DFT results

With r2SCAN + SOC, we obtain for Y3Co6Ga2 (Im-3m) an orbital moments (spins along a, Y) of -0.006 μB and an orbital moments (spins along a, Co) of 0.071 μB.

Calculations on tetragonal MgAg5In2 (I4/mmm) with r2SCAN yield a wavelength (dip in reflectance) of 460 nm and a reflectance (dip in reflectance) of 62 %.

Calculations on hexagonal RbLiRuO4 (P63) with r2SCAN yield a hole mass (in the ab plane) of 18 m_e.

Calculations on La2Ge3Si (Fmmm) with r2SCAN yield a field gradient Vzz (Si) of -2.54 ×10²¹ V/m² and a field gradient's asymmetry (Si) of 0.99.

With r2SCAN, we obtain for rhombohedral Pd6AuIn8 (R-3) (remark: metallic, and in good metals electrons carry most of the heat) a bulk over shear modulus of 3.03, a longitudinal sound speed of 3.98 km/s, a transverse sound speed of 1.91 km/s, a mean sound speed of 2.15 km/s, a Debye temperature of 236 K and a minimum lattice thermal conductivity of 0.59 W/(m K).

Calculations on orthorhombic Cu3Ag2Al8 (Cmmm) with r2SCAN yield a nearest neighbours (Cu–Al) of 2.51 Å and a nearest neighbours (Ag–Al) of 2.56 Å.

Calculations on monoclinic Pb2O(SeO4) (C2/m) with r2SCAN yield a mean Bader charge (Pb) of 1.45 e, a mean Bader charge (Se) of 2.94 e and a mean Bader charge (O) of -1.17 e.

With r2SCAN+rVV10, we obtain for monoclinic Sc4Bi2SbTe (P2/m) a states at Fermi level with spin-orbit coupling of 0.33 per eV per atom.